Computed values

Calculations on SrGeCO in P3m1 with PBE yield a near-Fermi-level density of states (DOS, window half-width ≈ 0.2 eV) of 0.941 states/eV per atom and a Fermi velocity averaged over the Fermi surface of 2.010 10⁵ m/s. With PBEsol+D3(BJ), we obtain for InGa2AlSb4 in Pmm2 (-1.5% uniaxial strain along [100]) (remark: doubtful: the gap is so narrow that the bands may be crossed or inverted) a theoretical Eg of 0.08 eV.